r2SCAN gives Pt2Cu3Ga2 (R3m) (+1.5% uniaxial strain along [0001]) an average volume per atom of 14 Å³ per atom.
r2SCAN gives La2 Lu1 O9 Y3 (P3m1) an average volume per atom of 14 Å³ per atom.